Computed values

amorphous SiO2 with 4.1 OH per nm², band of the symmetric C-H stretch of CH3 bonded to N (2 modes per cell) at the reacting site before the step O-H* + (O)2Hf(C5H5)(NMe2)* → (O)3Hf(C5H5)* + HNMe2 (earlier: HfCp(NMe2)3 binds at O-H and loses NMe2 as HNMe2, then the grafted group loses NMe2 as HNMe2 to another O-H), 1.5 nm² cell by DFT-PBEsol (remark: one small patch, and a learned potential made the glass) => mean length of the bonds involved in the stretch 1.110 Å
reaction Ru(EtCp)2* → Ru(EtCp)* + (EtCp)* on Al-terminated RuAl(100) precovered with 13.6 H per nm², simulation cell of 1.61 nm² in the surface plane by harmonic transition-state theory on optB88-vdW//rev-vdW-DF2 (remark: the same calculation in rev-vdW-DF2 missed its lab check on clean surfaces' barriers; DFT didn't follow the whole path; may be too fast, as any rise to the separated fragments isn't counted) => log10 k_fwd (s⁻¹) at 200 °C -0.1, log10 k_fwd (s⁻¹) at 300 °C 2.1, log10 k_fwd (s⁻¹) at 400 °C 3.6
gas-phase silyl group transfer between MoO2I2 and SiH2Cl2 producing MoO2(SiHCl2)I and HI by ωB97X-D3(BJ) => length of the reacting Mo–I bond in the first reactant 2.57 Å, Mayer bond order of the reacting Mo-I bond in the first reactant 1.12, Mo partial charge in the first reactant (Hirshfeld scheme) 0.75 e, r(H-Si) for the reacting bond of reactant 2 1.47 Å, BO_Mayer(H–Si) of the reacting bond in reactant 2 0.94
displacement of 2 H2O from [Co(H2O)6]²⁺(aq) by C10H8N2(aq) to form [Co(C10H8N2)(H2O)4]²⁺(aq), ligand, in any protonation state: 2,2′-bipyridine by r²SCAN-D4/SMD//B3LYP-D4 with 12 explicit outer waters (remark: the same calculation in ωB97M-V/SMD missed its lab check; the method's mean absolute error on like measurements is 2.9 log units) => log10 of the association constant at 25 °C 11.8
3-atom Sn cluster on single-layer hexagonal BN, non-reacted adsorption configuration by rev-vdW-DF2 (remark: the same calculation in r2SCAN+rVV10 missed its lab check) => relative energy of the upright or heaped isomer with respect to the flat-lying isomer 0.10 eV
MgF2(110), ligand transfer F* + Ga(NMe2)3 → NMe2* + GaF(NMe2)2, which hands NMe2 to a top Mg atom (originally bonded to 5 F), lateral cell area of 1.58 nm² by RPBE//r²SCAN+rVV10 (remark: not checked against measurements) => pre-reaction adsorption energy, negative for a bound state 0.07 eV, overall reaction energy, separated reactants to separated products 2.02 eV, E(adsorbed products) − E(separated reactants) 1.52 eV, E_des of the gaseous product 0.49 eV
amorphous In-Ga-Zn oxide (In:Ga:Zn = 5:1:6), O atom (bonded to 2 In and 1 Zn; 3.09 Å from the defect) at an O vacancy (charge 0; the missing O was bonded to 2 In and 1 Ga; nearest metals In at 1.6 Å, Ga at 1.7 Å, In at 2.4 Å, Zn at 3.3 Å and In at 3.6 Å) by HSE06 on r²SCAN geometries (remark: such values missed their lab check; a learned potential made the glass; it may ionize in a larger cell) => ¹⁷O quadrupolar coupling constant C_Q 6.59 MHz
4H-SiC (0001) bearing a single OH on each uppermost Si atom, ordered monolayer of the silanetriol C2H8O3Si (O-H* + R-Si(OH)3 → O-Si(OH)2R* + H2O, R = ethyl), 2-molecule cell, 3.49 molecules/nm² by r²SCAN+rVV10 on rev-vdW-DF2 geometries (remark: not checked against measurements; on the hexagonally stacked one of this polytype's two terraces; the silanes aren't cross-linked) => monolayer formation energy per molecule from the uncoated substrate and the vapor (negative values favorable) -0.70 eV
amorphous In-Ga-Zn oxide (In:Ga:Zn = 2:3:1), Ga atom (with a share of the trapped electrons; neighbours O at 1.82, 1.87 and 1.99 Å; nearest metal In at 2.71 Å; 1.54 Å from the defect) at an O vacancy (charge 0; the missing O was bonded to 2 In and 1 Ga; nearest metals Ga at 1.5 Å, In at 1.7 Å, In at 2.5 Å, Ga at 2.8 Å and Zn at 3.1 Å) by HSE06 ΔSCF on r²SCAN geometries (remark: not checked against measurements; a learned potential made the glass) => Ga 2p core-level shift (CLS) from the mean Ga binding energy in the pristine film -0.16 eV
amorphous 2:1:3 indium-gallium-zinc oxide, Zn atom (neighbours O at 1.99, 2.05 and 2.06 Å; H at 1.60 Å; nearest metal Zn at 2.70 Å; 1.6 Å from the defect) at an O vacancy holding two H (charge 0; as two H on metals; the missing O was bonded to 2 In and 2 Zn; nearest metals In at 2.2 Å, In at 2.2 Å, Zn at 2.4 Å, Zn at 3.1 Å and Zn at 3.1 Å) by LAK ΔSCF on r²SCAN geometries (remark: not checked against measurements; a learned potential made the glass) => Zn 2p core-level shift (CLS) from the mean Zn binding energy in the pristine film 0.25 eV
amorphous Si3N4 terminated with 4.3 F atoms and 4.3 NH groups per nm², etch step (*N)2(*NH)SiF + HF(g) + H2O(g) → (*N)(*NH)SiF2 + *NH + H2O(g) (HF breaking the Si-N back bond (to *N), with H2O as the proton's relay), cleavage of the 1.80 Å bond of the Si initially coordinated by F at 1.59 Å and N at 1.69, 1.80 and 1.84 Å, cell area 1.16 nm² by RPBE//r²SCAN+rVV10 (remark: r2SCAN+rVV10 missed its lab check on barriers; a lower path may exist; its edge-sharing tetrahedra may be unusually reactive; one patch of a glass that a learned potential made; one site of one small amorphous model; the surface is metastable, as it has a lower form) => reaction barrier measured from the adsorbed initial state 1.54 eV, E(TS) − E(separated reactants) 0.93 eV, reverse activation energy relative to the adsorbed products 0.82 eV
amorphous In-Ga oxide (In:Ga = 2:1), In atom (bonded to 6 O at 2.06 to 2.65 Å), defect-free, quenched sample 8 by r²SCAN with semicore states (remark: such values missed their lab check, which had only other elements; a learned potential made the glass; the sign means little, as η is near 1) => ¹¹⁵In quadrupolar coupling constant C_Q 246 MHz
bare GaN(10-10), ordered monolayer of the phosphonic acid C6H7O3P (R-PO(OH)2 → RPO3H* + H*, R = phenyl, H* on a surface anion), 4.06 molecules per nm², 2 per cell by rev-vdW-DF2 (remark: this kind of calculation missed its lab check; such changes were mostly too negative; protons moved, so the layer isn't quite the equation's product) => work function change upon coating (vacuum level shift, no band bending) -0.12 eV
amorphous 1:3:6 indium-gallium-zinc oxide, Zn atom (neighbours O at 1.88, 1.88 and 1.90 Å; nearest metal Zn at 2.80 Å; 1.69 Å from the defect) at an O vacancy with one H 4.0 Å away (charge 0; as H on metal; the missing O was bonded to 1 Ga and 3 Zn; the metals nearest to the vacant site are Zn at 1.6 Å, Zn at 1.7 Å, Zn at 1.8 Å, Zn at 3.5 Å and Zn at 3.5 Å) by DFT-r2SCAN (remark: not checked against measurements; a learned potential made the glass; the isotropic part lacks core polarization; this form is never the stable one in HSE06) => isotropic ⁶⁷Zn hyperfine coupling constant -12.4 MHz, ⁶⁷Zn hyperfine coupling A_xx (smallest-magnitude principal value) -5.9 MHz, principal ⁶⁷Zn hyperfine coupling constant of intermediate magnitude -14.3 MHz, largest-magnitude principal component of the zinc-67 hyperfine interaction -17.1 MHz
reaction NO* → N* + O* on Al/Cu-terminated θ-CuAl2(101) by harmonic transition-state theory on r²SCAN+rVV10//rev-vdW-DF2 (remark: the same calculation in rev-vdW-DF2 missed its lab check on barriers; the surface itself rearranges) => log10(k_rev/s⁻¹) at 300 °C, per site at unit coverages -17.4
uncovered (111) face of rhodium, W atom (in Cl4W; bonded to 4 Cl, and to 3 Rh of the surface) of the adsorbed product of the step WCl5 → WCl4* + Cl*, adsorption density 1.01 nm⁻² by PBEsol ΔSCF on r²SCAN+rVV10 geometries (remark: its lab check passed, but had no case like this; its calibration, in a metal, may not carry over; the product may have lower forms; less sure for a transition metal in a compound) => W 4f7/2 core-level binding energy relative to E_F (calibrated against one experimental peak) 32.44 eV
clean (100)-oriented MgO surface, C atom (bonded to 3 H and Si; one of 2 alike) of intact adsorbed SiMe2(NMe2)2, adsorption density 0.71 nm⁻² by PBEsol ΔSCF on r²SCAN+rVV10 geometries (remark: not checked against measurements) => C 1s binding energy shift relative to C bonded to 3 H and one Si in gas-phase SiMe2(NMe2)2 -0.15 eV
m-ZrO2, hafnium–germanium complex (Hf_Zr–Ge_Zr), charge +1, spin 1/2, about C1 symmetry, nucleus: Zr with 7 O at 2.03 to 2.22 Å, 2.22 Å from the atom with the most spin by DD-PBE0 on HSE06 geometries (remark: the isotropic part lacks core polarization) => ⁹¹Zr dipolar hyperfine term T (A∥ = a_iso + 2T) -0.53 MHz
six-coordinate site of α-AlF3(01-12), reaction Al(THF)2* + 3 F* → Al vacancy + AlF3(THF)2(g) at a top Al atom (originally bonded to 6 F), lateral cell area of 1.92 nm² by r²SCAN+rVV10 (remark: not checked against measurements; a state may be metastable) => E_des of the etch product 5.16 eV
amorphous In-Zn oxide (In:Zn = 1:1), Zn atom (bonded to 5 O; to 4 O without the defect; 3.88 Å from the defect) at interstitial H (charge +1; as a hydroxyl; nearest metals In at 2.6 Å, In at 2.7 Å, In at 2.8 Å, Zn at 3.0 Å and In at 3.1 Å) by HSE06 on r²SCAN geometries (remark: such values missed their lab check; a learned potential made the glass) => ⁶⁷Zn quadrupolar coupling constant C_Q 22.3 MHz
SiO2 on Si0.75Ge0.25(110) strained to Si, interstitial H (charge +1; 1.4 Å into the Si0.75Ge0.25 from the interface; nearest its centre are H at 0.0 Å, Si at 1.6 Å and Si at 1.7 Å) in a stack by PBEsol on HSE06 geometries (remark: atoms' shifts narrowly missed their lab check; one small model of the interface) => defect-induced initial-state Si 2p core-level shift for one atom 1.6 Å from the defect center 0.88 eV, defect-induced initial-state Si 2p core-level shift for one atom 1.7 Å from the defect center 1.03 eV, defect-induced initial-state O 1s core-level shift for one atom 2.5 Å from the defect center 0.62 eV, defect-induced initial-state Si 2p core-level shift for one atom 3.0 Å from the defect center 0.38 eV, defect-induced initial-state Si 2p core-level shift for one atom 3.1 Å from the defect center 0.38 eV, mean initial-state Si 2p core-level shift (CLS) in binding energy due to the defect for 2 atoms at 3.2 Å from its centre 0.47 eV
amorphous 3:1:2 indium-gallium-zinc oxide, O atom (bonded to 1 In, 1 Ga and 2 Zn; 3.05 Å from the defect) at interstitial H (charge -1; as H on metal; nearest metals Ga at 1.7 Å, In at 1.9 Å, In at 2.3 Å, Zn at 3.2 Å and Ga at 3.5 Å) by LAK on r²SCAN geometries (remark: such values missed their lab check; a learned potential made the glass; usually not the lowest form at this charge) => ¹⁷O quadrupolar coupling constant C_Q -2.10 MHz
amorphous Si2N2O (NH2: 1.7 nm⁻², OH: 3.4 nm⁻², NH: 3.4 nm⁻²), O atom (in HO2; bonded to O, and to Si of the surface) of the adsorbed product of the step NH2* + H2O2 → OOH* + NH3, adsorption density 0.85 nm⁻² by HSE06 ΔSCF on r²SCAN+rVV10 geometries (remark: its lab check passed, but had no case like this; one small patch, and a learned potential made the glass; the surface is metastable, as it has a lower form; the product may have lower forms; less sure, as electrons probably drifted into a level that the hole pulls down) => O 1s binding energy (referenced to the vacuum level of the adsorbate-free surface, calibrated to one measured line) 538.37 eV, O 1s CLS relative to the substrate component 2.06 eV
cubic Y2O3 (#206), oxygen self-interstitial (O_i), overall spin moment 0 μB when the defect charge is +2, 1 μB when it is +1 by HISS (remark: the carrier changes its orbital on the way; one vibration describes it poorly; the host also self-traps holes; such barriers missed their lab check, and real ones can be far lower) => classical hole capture barrier at charge +1 from the configuration coordinate diagram 1.83 eV
indium gallium oxide (amorphous, 1 In per 1 Ga), O atom (bonded to 1 In and 2 Ga at 1.82 to 2.15 Å), defect-free, melt-quenched sample 5 by LAK on r²SCAN geometries (remark: such values missed their lab check; a learned potential made the glass) => ¹⁷O quadrupolar coupling constant C_Q 4.72 MHz
amorphous 3:2:1 indium-gallium-zinc oxide, O atom (bonded to 1 In and 2 Ga; 2.66 Å from the defect) at an O vacancy holding one H (charge +1; as H on metal; the missing O was bonded to 1 In, 1 Ga and 2 Zn; nearest metals In at 2.0 Å, Zn at 2.1 Å, Zn at 2.3 Å, Ga at 2.5 Å and In at 3.6 Å) by HSE06 on r²SCAN geometries (remark: such values missed their lab check; a learned potential made the glass; includes a lasting rearrangement of the glass; the sign means little, as η is near 1) => ¹⁷O quadrupolar coupling constant C_Q 5.13 MHz
unfunctionalized NiAl(110), ordered monolayer of the phosphonic acid C8H19O3P (R-PO(OH)2 → RPO3* + H2, R = octyl), 2-molecule cell, 3.46 molecules/nm² by BEEF-vdW on rev-vdW-DF2 geometries (remark: this kind of calculation missed its lab check; such changes were mostly too negative; the molecules pull a cation off the surface, and may etch it) => work-function modification Δϕ due to the coating -1.68 eV
individual Ni adatom at the Au(111) B-step with triangular microfacets by transition-state theory on PBEsol with r²SCAN+rVV10's prefactor (remark: the same calculation in r2SCAN+rVV10 missed its lab check on barriers; the adatom is metastable, as it's lower once it enters or rearranges the surface; only a scale, as the barrier is under 3 kT) => terrace diffusion hop rate per path at 250 °C 9.3e+10 s⁻¹, terrace diffusion hop rate per path at 400 °C 1.7e+11 s⁻¹
single Pb atom adsorbed on Ti(0001) by DFT-PBEsol (remark: the same calculation in r2SCAN+rVV10 missed its lab check on barriers; the program warned about an electronic state) => adatom migration barrier for hopping in the most favorable direction 0.036 eV
MoO2(acac)2 adsorbed on Mo(321) precovered with 16.2 B per nm², 1.67 nm² cell, acac: acetylacetonate by rev-vdW-DF2 (remark: this method missed its lab check on clean surfaces; an adsorbed state may be short-lived; the clean surface was searched harder than the layer; it binds differently on the clean surface) => ΔE_ads relative to the clean surface (positive = weaker adsorption) 3.00 eV
β-Ga2O3 (C2/m), Ti on Ga's site next to Zn on Ga's site, charge +1, spin 1/2, on the Ga site with 4 O at a mean 1.84 Å and the Ga site with 6 O at a mean 2.00 Å, about C1 symmetry, nucleus: Ga with 4 O at 1.83 to 1.87 Å, 3.29 Å from the atom with the most spin by r²SCAN on HSE06 geometries (remark: the isotropic part lacks core polarization; in a test radical the isotropic part was over 25% off the all-electron value) => isotropic hf interaction constant a of ⁶⁹Ga -32.9 MHz, b(⁶⁹Ga) (axial hf term, A∥ = a + 2b) 0.68 MHz
O-vacancy defect near the interface of an amorphous La2O3 film on amorphous SiO2, 6.0 Å deep in the a-SiO2 layer measured from interface 1, bonded to 2 Si by DFT-HSE06 (remark: one site in one model; one charge is only metastable; this method missed its lab check) => thermodynamic transition level ε(0/-1) relative to the valence band maximum of amorphous SiO2 8.28 eV, CTL (0/-1) depth below the a-SiO2 CBM -0.81 eV, thermodynamic transition level ε(0/-2) relative to the valence band maximum of amorphous La2O3 5.30 eV, CTL (0/-2) depth below the a-La2O3 CBM -0.58 eV, thermodynamic transition level ε(0/-2) relative to the valence band maximum of amorphous SiO2 7.30 eV, CTL (0/-2) depth below the a-SiO2 CBM 0.18 eV